r²SCAN predicts that K2ZrGe2O7 (C2/c, No. 15) has a formation energy per atom of -2.43 eV/atom.
r2SCAN+U predicts that Zn2FeCr3O8 (R-3m, No. 166) has an electron density-of-states effective mass of 17 mₑ, an effective density of states in the conduction band at 300 K of 1.8e+21 cm⁻³, an energy distance to the next-lowest conduction band with the same spin orientation of 0.01 eV, an effective mass of holes of 4.1 mₑ, a density-of-states mass m_d* for holes of 6.3 mₑ and a 300 K effective density of valence-band states N_V of 3.9e+20 cm⁻³.
r²SCAN predicts that ScMgPd4Ga2 (P4/mmm, No. 123) has a DOS at the Fermi level of 0.47 per eV per atom.
r²SCAN predicts that Pd5TlAs (P4/mmm, No. 123) has an intraband plasma frequency of 3.17 eV, a Fermi-surface rms average of v_F of 6.51 ×10⁵ m/s, a ρ_0λ product of 34.0 ×10⁻¹⁶ Ω m², a lowest plasma frequency ω_p of 2.99 eV, a maximum plasma frequency of 3.50 eV and a ρλ product along the best axis of 26.1 ×10⁻¹⁶ Ω m².
r²SCAN predicts that Mg3Zn8Ga (R3m, No. 160) has a shear modulus of elasticity of 21.7 GPa, a Young's modulus of 59.3 GPa, a Poisson ratio of 0.36, a volumetric mass density of 5.74 g/cm^3, an inverse volume compressibility of 72.6 GPa and a universal anisotropy of 1.2.
r²SCAN predicts that BaCa2Au3 (Cmmm) has an absorption cross section per unit volume of a small sphere in water from 400 to 700 nm of 33 μm²/μm³ and an absorption cross section per unit volume of a small sphere in water from 700 to 1350 nm of 7.9 μm²/μm³.
r2SCAN+rVV10 gives MgGaTe3 (P21/m) a real part of the relative permittivity at 633 nm of 4.2 and an ε″(633 nm) of 1.4.
HSE gives BiAuOTe (P4/nmm, No. 129) a calculated minimum direct band gap of 0.84 eV, a calculated band gap in the presence of spin-orbit coupling of 0.33 eV and a calculated minimum direct band gap with spin-orbit coupling of 0.36 eV.